Simulation summary

We ran r²SCAN+D3(BJ)-ATM on N_i (q = 0) in ordered HfPdCuIn0.5Ga0.5 (P-4m2) (relative to the pure elements, supercell of 32 atoms) (remark: doubtful: it includes the strain energy of another functional's geometry) and found that its E_form is -0.36 eV. When V_Te (q = 0) (site 3 of 6) in Cd7STe6 (R3m) (relative to the pure elements, supercell of 42 atoms) is calculated with TM (remark: doubtful: it includes the strain energy of another functional's geometry), the E_form is 2.55 eV. When V_O (q = 0) in CaH2O2 (P-3m1) (relative to the pure elements, supercell of 45 atoms) is calculated with r2SCAN, the E_form is 4.24 eV. We ran SOGGA11 on a neutral Y vacancy in BaYCo4P4 (P4/mmm) (40-atom cell, from the pure elements) (remark: doubtful: it includes the strain energy of another functional's geometry) and found that its E_form is 3.62 eV. We ran TM on Nb_Zr (q = 0) (next to 6 N) in CN4NbZr4 (R-3m) (relative to the pure elements, supercell of 30 atoms) (remark: doubtful: it includes the strain energy of another functional's geometry) and found that its E_form is 1.42 eV. When V_Hf (q = 0) in a sheet of hafnium zirconium tantalum selenide (HfZrTaSe6) (relative to the pure elements, supercell of 36 atoms) is calculated with LDA, the E_form is 4.41 eV. When Ga_Li (q = 0) in lithium rhodium gallium oxide (LiRh4GaO8) (F-43m) (relative to the pure elements, supercell of 56 atoms) is calculated with HSE06 (remark: doubtful: it includes the strain energy of another functional's geometry), the E_form is 3.72 eV. We ran LDA on V_Ni (q = 0) (8-fold site) in intermetallic Ni6AuCu2Sn3 (I4/mmm) (relative to the pure elements, supercell of 24 atoms) (remark: doubtful: it includes the strain energy of another functional's geometry) and found that its E_form is 0.60 eV.